Computed values

DFT-r2SCAN predicts that interstitial O near the a-Al2O3/a-InGaZn4O7 interface (6.7 Å into the amorphous InGaZn4O7 from interface 1, bonded to 2 O at charge +2, bonded to 1 Ga + 1 In + 2 Zn at charge -2) (remark: one site in one model; the same calculation in HSE06 missed its lab check) has an effective correlation energy U (charge +1) of 0.24 eV, an effective correlation energy U (charge 0) of 0.72 eV and an effective correlation energy U (charge -1) of -0.49 eV.
HISS predicts that the H interstitial near the interface between HfO2/SiO2 and Si0.75Ge0.25(001) strained to Si (0.0 Å into the Si0.75Ge0.25 from interface 1, the upper (001) face of Si0.75Ge0.25 against SiO2, bonded to 1 Ge + 1 Si at charge +1, bonded to 1 Si at charge -1) (remark: one site in one model; the same calculation in HSE06 missed its lab check) has an effective correlation energy U (charge 0) of 0.41 eV.
DFT-r2SCAN gives interstitial O near the interface of amorphous Al2O3 on amorphous InGa3Zn2O8 (1.9 Å into the amorphous InGa3Zn2O8 from interface 1, bonded to 2 Ga + 1 Zn at charge +1, bonded to 1 Ga + 1 In + 1 Zn at charge -2) (remark: one site in one model; includes a wider rearrangement of the stack; the defect moves or rebonds away from this site; not converged with the cell's size; its depth differs with its charge; the same calculation in HSE06 missed its lab check) an effective correlation energy U (charge -1) of -0.93 eV.
DFT-HSE06 predicts that interstitial O near the interface of amorphous HfO2 on amorphous In3GaZn2O8 (5.1 Å into the amorphous HfO2 from interface 1, bonded to 3 Hf + 1 O at charge +2, bonded to 3 Hf at charge -2) (remark: one site in one model; the defect moves or rebonds away from this site; a charge may be bound only by the small cell; this method missed its lab check) has an effective correlation energy U (charge +1) of -0.17 eV and an effective correlation energy U (charge 0) of 1.73 eV.
DFT-r2SCAN predicts that a Si vacancy near the interface of Si4O5N2 on Si(001) (3.3 Å into the Si from interface 2, at a site bonded to 4 Si) (remark: one site in one model; includes a wider rearrangement of the stack; the carrier is trapped on other atoms nearby; its rebonding leaves an atom further out short of a bond; not converged with the cell's size; a broken-symmetry spin state; the same calculation in HSE06 missed its lab check) has an effective correlation energy U (charge +1) of 0.45 eV, an effective correlation energy U (charge 0) of 0.75 eV, an effective correlation energy U (charge -1) of 0.08 eV and an effective correlation energy U (charge -2) of 0.66 eV.
DFT-r2SCAN predicts that C on Hf's site near the interface of monoclinic HfO2(001) on amorphous SiO2 (0.4 Å into the monoclinic HfO2 from interface 2, at a site bonded to 7 O) (remark: one site in one model; includes a wider rearrangement of the stack; the same calculation in HSE06 missed its lab check) has an effective correlation energy U (charge 0) of 4.20 eV.
TASK gives a near-interface H_i at the GaN(0001)/HfO2 interface (0.1 Å into the GaN from interface 2, the N face, (000-1), of GaN against HfO2, bonded to 1 N at charge +1, bonded to 2 Hf at charge -1) (remark: one site in one model; the H stays a proton, with its electrons on the stack's own atoms; the same calculation in HSE06 missed its lab check) an effective correlation energy U (charge 0) of -1.89 eV.
DFT-r2SCAN gives a near-interface Ga vacancy, Al2O3 on As-terminated (001) In0.5Ga0.5As (8.3 Å into the In0.5Ga0.5As from interface 1, the upper As-terminated (001) face of In0.5Ga0.5As against Al2O3, at a site bonded to 4 As) (remark: one site in one model; the defect moves or rebonds away from this site; not converged with the cell's size; a broken-symmetry spin state; the same calculation in HSE06 missed its lab check) an effective correlation energy U (charge 0) of -0.24 eV and an effective correlation energy U (charge -1) of -0.39 eV.
DFT-r2SCAN gives V_O near the amorphous-Al2O3/ZnO(11-20) interface (5.6 Å into the ZnO from interface 2, at a site bonded to 4 Zn) (remark: one site in one model; the same calculation in HSE06 missed its lab check) an effective correlation energy U (charge +1) of -0.58 eV.
TASK predicts that a Ga vacancy near the Si3N4 interface on both polar faces of Al0.25Ga0.75N (5.8 Å into the Al0.25Ga0.75N from interface 1, the metal face, (0001), of Al0.25Ga0.75N against Si3N4, at a site bonded to 4 N) (remark: one site in one model; a broken-symmetry spin state; the same calculation in HSE06 missed its lab check) has an effective correlation energy U (charge 0) of 0.76 eV.
TASK gives near-interfacial V_O in an amorphous La2O3/HfO2 bilayer, both layers amorphous (0.5 Å into the amorphous HfO2 from interface 1, at a site bonded to 2 Hf + 2 La) (remark: one site in one model; the same calculation in HSE06 missed its lab check) an effective correlation energy U (charge 0) of 0.38 eV and an effective correlation energy U (charge -1) of 0.37 eV.
HSE06 (relaxed in HSE06) predicts that O_i in amorphous InGaZnO4 with a low mass density of 5.24 g/cm³ (at a site where it rests at charge 0 as a peroxide ion, with O bonded to Ga at 1.93 Å, Zn at 2.25 Å, In at 2.48 Å, and O bonded to Zn at 2.11 Å, In at 2.15 Å, Zn at 2.38 Å) (remark: a learned potential made the glass; not checked against measurements, and a related check on crystals missed; one site in one model; includes a lasting rearrangement of the glass; a lower form of another sort isn't counted) has an effective correlation energy U of -0.82 eV.
TASK predicts that H_i close to the Ge(001)–GeO2 boundary (0.1 Å into the Ge from interface 2, bonded to 1 O at charge +1, bonded to 1 O at charge -1) (remark: one site in one model; the H stays a proton, with its electrons on the stack's own atoms; the same calculation in HSE06 missed its lab check) has an effective correlation energy U (charge 0) of -0.55 eV.
DFT-r2SCAN gives a Ga vacancy near the interface of pseudomorphic Al0.25Ga0.75N on GaN(0001) (4.2 Å into the Al0.25Ga0.75N from interface 1, the Ga face, (0001), of GaN against Al0.25Ga0.75N, at a site bonded to 4 N) (remark: one site in one model; the defect moves or rebonds away from this site; not converged with the cell's size; the same calculation in HSE06 missed its lab check) an effective correlation energy U (charge +3) of 0.87 eV.
DFT-r2SCAN predicts that V_O near the SiO2/Si0.75Ge0.25(110) interface, Si0.75Ge0.25 strained to Si (2.4 Å into the amorphous SiO2 from interface 1, at a site bonded to 2 Si) (remark: one site in one model; not converged with the cell's size; the same calculation in HSE06 missed its lab check) has an effective correlation energy U (charge +1) of -2.66 eV.
DFT-HSE06 gives a vacancy on the Si sublattice near the nitrided SiO2/4H-SiC interface on the polar faces (3.2 Å into the 4H-SiC from interface 1, the Si face, (0001), of 4H-SiC against nitrided SiO2, at a site bonded to 4 C) (remark: one site in one model; the defect moves or rebonds away from this site; its rebonding leaves an atom further out short of a bond; a broken-symmetry spin state; this method missed its lab check) an effective correlation energy U (charge +1) of 0.79 eV and an effective correlation energy U (charge 0) of 0.41 eV.
TASK predicts that interstitial O near the a-Al2O3/a-In3GaZn2O8 interface (2.7 Å into the amorphous In3GaZn2O8 from interface 1, bonded to 1 In + 1 O + 1 Zn at charge +1, bonded to 2 Ga + 1 In at charge -2) (remark: one site in one model; the defect moves or rebonds away from this site; not converged with the cell's size; the same calculation in HSE06 missed its lab check) has an effective correlation energy U (charge -1) of -0.81 eV.
HISS gives interstitial H near the interfaces of HfO2 over SiO2 on Si(001) (1.4 Å into the amorphous SiO2 from interface 1, the upper (001) face of Si against SiO2, bonded to 2 Si at charge +1, bonded to 1 Si at charge -1) (remark: one site in one model; its rebonding leaves an atom further out short of a bond; its depth differs with its charge; the same calculation in HSE06 missed its lab check) an effective correlation energy U (charge 0) of 0.39 eV.
TASK gives N_O near the a-Al2O3/a-InGaZnO4 interface (2.7 Å into the amorphous InGaZnO4 from interface 2, at a site bonded to 1 Ga + 2 In + 1 Zn) (remark: one site in one model; a nearby site is lower; a lower state of another sort isn't counted; includes a wider rearrangement of the stack; an unsure charge correction; the same calculation in HSE06 missed its lab check) an effective correlation energy U (charge +2) of 0.20 eV.
HISS predicts that an N vacancy near the interface of pseudomorphic Al0.5Ga0.5N on GaN(0001) (6.1 Å into the Al0.5Ga0.5N from interface 1, the Ga face, (0001), of GaN against Al0.5Ga0.5N, at a site bonded to 2 Al + 2 Ga) (remark: one site in one model; the same calculation in HSE06 missed its lab check) has an effective correlation energy U (charge +2) of -0.04 eV, an effective correlation energy U (charge +1) of 2.83 eV and an effective correlation energy U (charge 0) of 0.30 eV.
HISS predicts that an interface-near V_Si beneath pseudomorphically strained Ge on Si(001) (4.8 Å into the Si from interface 1, at a site bonded to 4 Si) (remark: one site in one model; the same calculation in HSE06 missed its lab check) has an effective correlation energy U (charge -1) of 0.28 eV.
TASK predicts that a Si vacancy near the interface of ZrO2/SiO2 on Si(001) (7.2 Å into the Si from interface 1, the upper (001) face of Si against SiO2, at a site bonded to 4 Si) (remark: one site in one model; a nearby site is lower; a lower state of another sort isn't counted; the defect moves or rebonds away from this site; not converged with the cell's size; the same calculation in HSE06 missed its lab check) has an effective correlation energy U (charge -1) of 0.44 eV.
DFT-HSE06 predicts that H_i close to the Ge(001)–Al2O3 boundary (0.5 Å into the amorphous Al2O3 from interface 2, the lower (001) face of Ge against Al2O3, bonded to 1 O at charge +1, bonded to 1 O at charge -1) (remark: one site in one model; the H stays a proton, with its electrons on the stack's own atoms; not converged with the cell's size; this method missed its lab check) has an effective correlation energy U (charge 0) of -2.43 eV.
DFT-HSE06 predicts that As on In's site near the interface of HfO2 on In-terminated InAs(001) (3.5 Å into the InAs from interface 2, the lower cation-terminated (001) face of InAs against HfO2, at a site bonded to 4 As) (remark: one site in one model; this method missed its lab check) has an effective correlation energy U (charge +1) of -0.13 eV.